Calculated properties

Formula, Symmetry, Case, Theory, Remark, Result
carbon-doped oxide (SiCOH) with two CH3 for every three Si (amorphous Si27C18O45H54 model), -, "reaction Si-CH3 + HCl → Si-Cl + CH4 of one molecule with one Si-CH3 bond, for one 1.85 Å Si–C bond selected for low product energy, attacked Si coordinated by 3 O and 1 C, leaving C by 3 H and 1 Si, at 111°, 111° and 111° to the breaking bond", r2SCAN+rVV10, not checked against measurements; the glass is a bond-switching model, initial-state energy (molecule next to the bond) referenced to the free gas and the bare glass -0.28 eV
the gas-phase dissociative ionization e⁻ + CF3SO3H → SO2(OH)⁺ + CF3 + 2 e⁻, -, parent molecule: trifluoromethanesulfonic acid, CCSD(T)//ωB97X-D3(BJ), not checked against measurements, 0 K thermochemical limit for the reaction 12.46 eV
Si–Si bond breaking by F⁻ attack on SiH(OH)2-SiH3 in water (cluster model for Si), -, "plus 3 explicit H2O, etchant conc. 1 M, proceeding associatively", ωB97M-V/C-PCM//B3LYP-D4, this method missed its lab check; the change with temperature is unreliable, log10(k_Eyring/s⁻¹) per bond at 80 °C with 1 mol/L etchant 6.6
atomic O adsorbed on Mo(110) precovered with 6.2 O per nm², -, 1.12 nm² cell, rev-vdW-DF2, -, net Bader charge of the adsorbate -1.04 e; ΔWF on adsorption 0.17 eV; top harmonic vibrational frequency of the adsorbed species 504 cm⁻¹
"t-Hf0.5Zr0.5O2 (112) slab in vacuum (P42/nmc, 8 cation layers)", -, "indices based on a 3.6 × 3.6 × 5.2 Å unit cell, layered Hf/Zr ordering, 3 adsorbed HCl per face, 37 Å² surface cell", PBEsol on r2SCAN+rVV10 geometries, "not checked against measurements; it may have no barrier to the lower form; rough, as the bare film leaves this phase; only metastable", E_ads per HCl on the clean slab (negative if exothermic) -1.305 eV
the gas-phase dissociative ionization e⁻ + GeH2Me2 → GeHMe2 + H⁺ + 2 e⁻, -, -, B2GP-PLYP-D3(BJ)//ωB97X-D3(BJ), not checked against measurements, 0 K thermochemical limit for the reaction 17.13 eV
MoO2Br2 on Mo/N-terminated β-Mo2N(001), -, -, detailed balance with unit sticking on rev-vdW-DF2, this method missed its lab check on binding energies, log10 of the thermal desorption rate constant k_des in s⁻¹ at 200 °C -39.1; log10 of the thermal desorption rate constant k_des in s⁻¹ at 300 °C -29.0; log10 of the thermal desorption rate constant k_des in s⁻¹ at 400 °C -22.0
first intermediate in the aqueous cleavage of the Si-Si bond of Si(SiH3)(OH)2-SiH3 (a cluster model of silicon) by HF2⁻, -, "3 further explicit waters, etchant at 1 mol/L, associative path; at this point: adduct", B3LYP-D4/C-PCM, -, Si–Si distance to the leaving group 2.358 Å; interatomic distance between Si and F in the new bond 1.810 Å; bond angle between the newly attached and departing groups 92 °
monoclinic HfO2, P21/c, "W on Hf's site next to interstitial H, charge -1, C1 symmetry", PBEsol at r2SCAN's lattice, -, length of the defect's H-W bond 1.673 Å
amorphous SiO2 with 4.1×10¹⁴ OH/cm², -, "reaction O-H* + Ru(tmm)(CO)3 → O-Ru(CO)3(tmm·H)* (Ru(tmm)(CO)3 = tricarbonyl(trimethylenemethane)ruthenium) at a full inhibitor layer of 1,3-dimethylimidazol-2-ylidene (bound by IMe + H* → C5H9N2*; 0.7 per nm²), 1.45 nm² supercell", r2SCAN+rVV10, one patch of a glass that a learned potential made; the slab has a lower form, Bader charge of the reacting O atom at the transition state -1.46 e; Bader charge of the reacting H atom at the transition state 0.56 e; Bader charge of the reacting Ru atom at the transition state 0.98 e; Bader charge of the reacting C atom at the transition state -0.19 e
freestanding (100)-oriented brookite (Pbca) TiO2 film 6 cation layers thick, -, "1 adsorbed NH3 per face per 28 Å² surface unit cell, indices based on a 9.2 × 5.4 × 5.1 Å unit cell", r2SCAN+rVV10, not checked against measurements; sensitive to the arrangement of H; the k-mesh can miss a band edge, average bulk-based EA of the two surfaces 3.41 eV
"*CH3C(CH3)CH3 → *CH3C(CH2)CH3 + *H on t-WSi2(112) (tetragonal phase, Si-terminated)", -, -, harmonic transition-state theory on optB88-vdW//rev-vdW-DF2, the same calculation in rev-vdW-DF2 missed its lab check on barriers, "log10 of the forward rate constant in s⁻¹ at 200 °C -6.1; log10 of the forward rate constant in s⁻¹ at 300 °C -2.9; log10 of the forward rate constant in s⁻¹ at 400 °C -0.6; lg(k_rev/s⁻¹) at 300 °C, site-normalised, unit coverages -0.6"
"aqueous conversion of [Ga(HP2O7)(OH)(H2O)3]⁻ (octahedral, singlet, ligand bound by 2 phosphoryl O, protonated at phosphoryl O) to [Ga(HP2O7)(OH)(H2O)2]⁻ (trigonal bipyramidal, singlet, ligand bound by 2 phosphoryl O, protonated at phosphoryl O)", -, "balanced by liquid water; ligand, in any protonation state: pyrophosphate", r2SCAN-D4/SMD//B3LYP-D4 with no outer waters, not checked against measurements, ΔG⦵ at 25 °C 11.8 kJ mol⁻¹
neutral loss of CO on electron ionization of gaseous FeF2(CO) (products: FeF2⁺ + CO + 2 e⁻), -, -, B2GP-PLYP-D3(BJ)//ωB97X-D3(BJ), not checked against measurements, 0 K thermochemical limit for the reaction 11.39 eV
wurtzite gallium mononitride, No. 186, "Sn_i migration, path: the lowest for long-range travel within one plane, charge +2", DFT-r2SCAN, not checked against measurements, E_mig 1.28 eV
the reaction HCHO* → HCO* + H* on Ni/Si-terminated NiSi(111), -, -, r2SCAN+rVV10//rev-vdW-DF2, the same calculation in rev-vdW-DF2 missed its lab check, "intrinsic activation energy of the surface step, from the adsorbed reactant 0.90 eV; ETS relative to the gas-phase reactant -1.63 eV"
gas-phase dissociative electron attachment e⁻ + CpH → C5H5⁻ (SMILES [C]1=CCC=C1) + H, -, parent molecule: cyclopentadiene, CCSD(T)//ωB97X-D3(BJ), not checked against measurements, 0 K thermochemical limit for the reaction 3.78 eV
H at an interstitial site in a-Ga2O3, -, "sample #2 (180 atoms), Fermi level at the CBM, relative to ½H2", DFT-r2SCAN, a learned potential made the glass; not checked against measurements, "lowest defect formation energy over all sites, charge state +1 -0.30 eV; defect formation energy at the lowest-energy site (q = -1, only the hydride counted for q = -1) -0.07 eV"
tetragonal ordered Ge0.25Si0.75, No. 115, "chromium substituting for silicon, chemically ordered alloy, 2g lattice site, coordination shell of 2 Si and 2 Ge with mean radius 2.38 Å", r2SCAN with HSE06 band edges, less sure for a partly filled d or f shell; a charge may not be stable; this method missed its lab check, acceptor level (0/−) above Ev 0.90 eV; acceptor level (0/−) below Ec 0.02 eV
unimolecular decomposition TaCl4I⁻ → I⁻ + TaCl4 in vacuum, -, -, ωB97M-V//ωB97X-D3(BJ), not checked against measurements, D(0 K) 1.92 eV
hcp Ru(0001) / Lu-terminated C15 Al2Lu(111) junction, -, "bottom layer first, 4 lower to 1 upper surface cells, strain at most 0.4%, close-packed rows parallel", PBEsol + Landauer transport, the same calculation in r2SCAN missed its lab check on sharp joins of pure metals; an idealized interface, "specific resistance 2.56 fΩ m²; average electron reflection coefficient, incident from the bottom Ru 84.0 %; average reflection probability of electrons arriving from the overlying Al2Lu 50.6 %; area-normalised Landauer conductance, G/A 0.2634 ×10¹⁵ S/m²"
gas-phase dissociative ionization e⁻ + Si(NH2)(NMe2) → Si(NH2)⁺ + NMe2 + 2 e⁻, -, -, ωB97M-V//ωB97X-D3(BJ), not checked against measurements, 0 K thermochemical limit for the reaction 10.41 eV
L12 scandium trialuminide, No. 221, -, PBEsol + Boltzmann transport, the same calculation in r2SCAN missed its lab check, "electron mean free path at 295 K, ρλ/ρph 21.1 nm; λe (current-weighted, T = 295 K) 22.8 nm"
bilayer α-In2Se3 with oppositely polarized layers (tetrahedral sides inward) in AcBbA BcCaB registry, -, "in-plane lattice strained +2% along both axes, site letters run upward, cations lowercase and anions uppercase", optB86b-vdW, "not checked against measurements; a layer's own planes slip at some shifts, so it may keep its form only by symmetry", vacuum-aligned VBM (upper-side vacuum) -6.536 eV; E_CBM w.r.t. the vacuum above the top surface -6.084 eV